First-principles data

Compound  System  Method  Remark  Rice-Wang change in work of separation per solute atom, solute at its most stable site on either fracture surface (negative if embrittling) [eV]  ΔW_sep per unit area with the solute on its preferred fracture surface, at the most stable site [J/m^2]
Y at the bcc Mo Σ19 (116)[1-10] symmetric tilt boundary  one impurity atom per 0.61 nm²  DFT (r2SCAN)  only its sign was checked against measurements  -0.92  -0.24